Crystal & System & Functional & Remark & Result \\
\hline
monolayer MoS$_2$ capped with amorphous HfO$_2$ & O atom (bonded to 1 O at 1.44 Å and 3 Hf at 2.29 to 2.32 Å; 1.4 Å from the defect's centre; 3.2 Å into the amorphous HfO2 from the interface) at an O dangling bond (backed by one Hf) (charge +1; 2.4 Å into the amorphous HfO2 from the interface) in a stack & PBEsol ΔSCF on HSE06+D3(BJ) geometries & atoms' shifts narrowly missed their lab check; one small model of the interface; atoms move off their sites & core-level O 1s binding-energy shift (relative to the same atom without the defect) 2.94 eV; initial-state part of the O 1s shift (relative to the same atom without the defect) 2.80 eV; final-state (screening) part of the O 1s shift (relative to the same atom without the defect) 0.14 eV \\
amorphous InGaZnO4 of low density (5.53 g/cm³) & O atom (neighbours Ga at 1.87 Å (which has 4 O), Zn at 2.01 Å (4 O), In at 2.20 Å (5 O); 3.89 Å from the defect) at an O vacancy holding one H (charge -1; as H on metal; the missing O was bonded to 3 In and 1 Ga; nearest metals Ga at 2.0 Å, In at 2.2 Å, In at 2.3 Å, In at 2.7 Å and In at 3.0 Å) & LAK ΔSCF on r2SCAN geometries & not checked against measurements; a learned potential made the glass; metals trap two of the electrons, and in HSE06 such forms are almost never as stable as charge +1; without the cell's charged background, about 0.2 eV higher per unit of positive charge & core-level O 1s binding-energy shift (relative to its element's mean in the defect-free film) -0.13 eV \\